{"formula": "SrZnSn2", "sg": "#11", "xc": "WC", "V/N [Å³ per atom]": 26.9}